Computed values

We ran LDA on TiVMoRu in F-43m and found that its density of states within about 0.2 eV of the Fermi energy is 0.719 states/eV per atom and its mean Fermi speed is 4.343 10⁵ m/s.
We ran r2SCAN on A15 Ta3Au in Pm-3n (+1% uniaxial strain along [001], other dimensions held) and found that its density of states within about 0.2 eV of the Fermi energy is 1.384 states/eV per atom, its strain energy is 2.109 meV/atom and its uniaxial stress (tension positive) is 3.940 GPa.